orthorhombic BiGaInCa [Pmmm]
functional: r²SCAN+rVV10
average QTAIM atomic volume of Ca: 14.4 Å3
average QTAIM atomic volume of In: 27.6 Å3
average QTAIM atomic volume of Ga: 25.4 Å3
average QTAIM atomic volume of Bi: 35.2 Å3

monoclinic Ag2Ca3Ge4 [C2/m]
functional: r2SCAN
EFG Vzz (Ag): 13.0 ×10²¹ V/m²
asymmetry parameter η of the Ag EFG tensor: 0.35

trigonal RuBiCaO6 [P-31c]
functional: r²SCAN + spin-orbit coupling
magnetic anisotropy constant K: 1.68 MJ/m³
magnetocrystalline anisotropy energy: 1.3 meV per magnetic atom

Sr2Pd3ZnAl4 [P-4m2]
functional: r2SCAN
bulk modulus B: 80 GPa

triclinic GaBi25O39 [P1]
functional: r2SCAN
bulk modulus B: 49 GPa

rhombohedral AlAu4AgMg2 [R-3m]
functional: r2SCAN
L*: 92
CIE a*: -3
CIELAB b*: -1
C*ab: 3

monoclinic TaLa2LiO6 [P21/c]
functional: r2SCAN
elastic constant C44: 83.4 GPa
elastic constant C55: 70.8 GPa
elastic constant C66: 48.4 GPa
elastic constant C15: 3.0 GPa
elastic constant C25: -5.7 GPa
elastic constant C35: -4.3 GPa

orthorhombic UYLiSe4 [Imma]
functional: r²SCAN+rVV10
dNN(Li–Se): 2.63 Å
dNN(U–Se): 2.82 Å
dNN(Y–Se): 2.85 Å

FeOF [I41/a]
functional: r²SCAN+U
formation energy: -2.1 eV/atom

tetragonal CuPd2Zr3 [P4/mmm]
functional: r2SCAN
interband contribution to ε2 at 3 eV: 6.2
interband contribution to ε2 at 5 eV: 11

monoclinic ZnNaRbS2 [C2/c]
functional: r²SCAN+rVV10
mean net atomic charge of Rb from Bader analysis: 0.81 e
mean net atomic charge of Na from Bader analysis: 0.83 e
mean net atomic charge of Zn from Bader analysis: 0.91 e
mean net atomic charge of S from Bader analysis: -1.28 e

C12H32N2O20P4Sn6 [P-1]
functional: r²SCAN+rVV10
average QTAIM atomic volume of N: 8.5 Å3
average QTAIM atomic volume of H: 4.9 Å3
average QTAIM atomic volume of Sn: 26.0 Å3
average QTAIM atomic volume of C: 8.0 Å3
average QTAIM atomic volume of P: 3.1 Å3
average QTAIM atomic volume of O: 16.5 Å3